compound & case & theory & remark & result \\
\hline
Bi atom occupying an Zr site in amorphous Ru50Zr50 & sample mean, one value per site & RPBE on r²SCAN geometries & not checked against measurements; a learned potential made the glass; only 1 site gave a value; sites were chosen for an easy hop of the host's atom & binding energy of the solute–V_Zr pair at neighbouring sites (positive = bound) 0.31 eV; migration barrier into a neighboring Zr vacancy 0.23 eV \\
Mg atom occupying an Zr site in amorphous ZrB2 & sample mean, one value per site & RPBE on r²SCAN geometries & not checked against measurements; a learned potential made the glass; sites were chosen for an easy hop of the host's atom & binding energy of the solute–V_Zr pair at neighbouring sites (positive = bound) 0.18 eV; migration barrier into a neighboring Zr vacancy 0.41 eV; ΔEa vs Zr self-diffusion, vacancy hop (barrier difference − binding) -1.09 eV \\
Au atom occupying an Zr site in amorphous ZrB2 & sample mean, one value per site & RPBE on r²SCAN geometries & not checked against measurements; a learned potential made the glass; some hops differ from the host atom's; sites were chosen for an easy hop of the host's atom & binding energy of the solute–V_Zr pair at neighbouring sites (positive = bound) 0.49 eV \\